First-principles data

PBEsol run on a single Ni adatom on bare α-Al2O3(0001) (remark: the same calculation in r2SCAN+rVV10 missed its lab check on metal adatoms; functionals disagree on its spin) finished: adsorption energy from the free atom (negative if bound) = -1.995 eV
rev-vdW-DF2 run on Al adatom on clean anatase-TiO2(101), single-adatom limit (remark: the same calculation in r2SCAN+rVV10 missed its lab check on metal adatoms; the adatom is metastable, as it's lower once it enters or rearranges the surface; it lies within the top layers, so is no ordinary adatom) finished: adsorption energy from the free atom (negative if bound) = -4.276 eV